Calculated properties

Al(CH₂CHCH₂) on Al/Ni-terminated NiAl(110) by r2SCAN+rVV10//rev-vdW-DF2 (remark: the same calculation in rev-vdW-DF2 missed its lab check) => formation energy E_f with respect to solid aluminum and gaseous CH₄ and H₂ 2.55 eV
CH3C(O)CHC(CH2)O adsorbed on Mo(321) by r2SCAN+rVV10//rev-vdW-DF2 (remark: the same calculation in rev-vdW-DF2 missed its lab check) => energy of formation from CH₄(g), H₂O(g) and H₂(g) 2.35 eV